{"formula": "hexagonal Pt3Al2 intermetallic", "sg": "P6_3/mmc", "xc": "HSE06 hybrid DFT", "remark": "doubtful: it includes the strain energy of another functional's geometry", "formation enthalpy [eV per atom]": -1.04}
{"formula": "(001) monoclinic titanium oxide Ti5O2 surface", "sg": "C2/c", "case": "slab thickness = 8.0 Å", "xc": "HSE06 hybrid DFT", "computed energy band gap [eV]": 0.00}
{"formula": "hexagonal Pt3In2 intermetallic", "sg": "P6_3/mmc", "case": "Ni at the Pt position (Ni_Pt), substituted fraction x = 1/24", "xc": "r2SCAN meta-GGA", "lattice constant a [Å]": 5.602, "lattice parameter c [Å]": 13.79, "average distance from the impurity site to the 11 nearest atoms [Å]": 2.792, "ΔV/V (per-atom volumes) [%]": -0.707}
{"formula": "monoclinic La6Mg4BC", "sg": "C2/m", "xc": "r2SCAN meta-GGA", "average volume per atom [Å³ per atom]": 29.0}
{"formula": "rhombohedral Ti2Ni3Cu3 intermetallic", "sg": "R32", "case": "(10-10) slab, slab thickness = 7.8 Å", "xc": "DFT-LDA", "work function φ [eV]": 4.41}
{"formula": "Cu2CrS4", "case": "sheet", "xc": "HISS", "CBM depth below vacuum [eV]": 4.73}
{"formula": "tetragonal barium indium oxide Ba2InO4", "sg": "I4/mmm", "xc": "BLYP", "D(E) averaged from about 0.2 eV below to about 0.2 eV above E_F [states/eV per atom]": 1.185}
{"formula": "Ni3AuZn2", "sg": "P4/mmm", "case": "(110) surface, 5.9 Å film", "xc": "GGA-PBEsol", "surface formation energy [J/m^2]": 1.76}
{"formula": "KRuPb2O6", "sg": "P21/c", "xc": "HSEsol", "computed energy band gap [eV]": 0.00}
{"formula": "trigonal Mo2Li2RbCsO8", "sg": "P3", "xc": "r2SCAN meta-GGA", "mixing energy relative to RbLiMoO4 and CsLiMoO4 in the P63 structure [meV atom⁻¹]": 1.633}
{"formula": "cubic TaNi3 intermetallic", "sg": "Pm-3n", "case": "Ti at the Ta position (Ti_Ta), substituted fraction x = 1/8", "xc": "v2-sregTM", "D(E) averaged from about 0.4 eV below to about 0.4 eV above E_F [states/eV per atom]": 0.882}
{"formula": "monoclinic ZnHg3Se2Te2", "sg": "Pm", "xc": "B3LYP", "remark": "doubtful", "computed largest E_g near the Fermi energy [eV]": 0.487, "computed occupied-unoccupied gap [eV]": 0.487}
{"formula": "(100) orthorhombic HgCd4SSe4 surface", "sg": "Imm2", "case": "slab thickness = 4.3 Å", "xc": "HSE06 hybrid DFT", "CBM depth below vacuum [eV]": 3.77}
{"formula": "tetragonal magnesium rhodium palladium boride MgRh2PdB", "sg": "P4/mmm", "case": "neutral B antisite on the Pd site (B_Pd), 30-atom supercell, elemental reference states", "xc": "r2SCAN meta-GGA", "ΔE_f [eV]": 0.23}
{"formula": "Ti2IrPdCu2Al2", "sg": "P-4m2", "case": "Li substituting for Pd, 1 in 4", "xc": "MACE-MPA-0 (machine-learned potential)", "substitution energy [eV]": 1.63}
{"formula": "tetragonal CaAg2Ga2 intermetallic", "sg": "P4/nmm", "xc": "SevenNet-0 (machine-learned potential)", "remark": "without LO-TO splitting", "top zone-centre optical mode [cm^-1]": 205}
{"formula": "cubic Ca3SiO", "sg": "Pm-3m", "case": "Bi at the Si position (Bi_Si), substituted fraction x = 1/7", "xc": "BEEF-vdW", "remark": "doubtful: it includes the strain energy of another functional's geometry", "substitution energy [eV]": -0.54}
{"formula": "hexagonal Zn7Al intermetallic", "sg": "P-6m2", "case": "neutral Zn vacancy (V_Zn) (site 2 of 3), supercell size: 48 atoms", "xc": "r2SCAN meta-GGA", "average outward displacement of the defect's nearest neighbors [Å]": -0.120, "largest displacement of a host atom [Å]": 0.231}
{"formula": "TaMo intermetallic", "case": "(001) thin film, ~11 Å thick ({110} of the parent cubic lattice)", "xc": "HSE06 hybrid DFT", "D(E) averaged from about 0.2 eV below to about 0.2 eV above E_F [states/eV per atom]": 0.634}
{"formula": "monoclinic scandium vanadium iron oxide Sc2VFeO6", "sg": "P2_1/c", "xc": "GAM", "D(E) averaged from about 0.4 eV below to about 0.4 eV above E_F [states/eV per atom]": 0.734, "spin polarization ratio near the Fermi energy [%]": 3.49, "largest on-site spin moment [μB]": 3.816}
{"formula": "TaSe2", "sg": "P-6m2", "case": "As substituting for Se (site 3 of 4), 1 in 24", "xc": "rVV10", "D(E) averaged from about 0.4 eV below to about 0.4 eV above E_F [states/eV per atom]": 0.695}
{"formula": "InGa3Se4", "sg": "P2/m", "xc": "rVV10", "computed energy band gap [eV]": 0.18}
{"formula": "tetragonal PtNi3CuAl3 intermetallic", "sg": "P4mm", "case": "Ag at the Pt position (Ag_Pt), substituted fraction x = 1/4", "xc": "HSE06 hybrid DFT", "substitution energy [eV]": 1.54}
{"formula": "(11-20) trigonal strontium magnesium phosphide SrMg5P4 surface", "sg": "P-3m1", "case": "slab thickness = 8.4 Å", "xc": "r2SCAN meta-GGA", "CBM depth below vacuum [eV]": 2.67}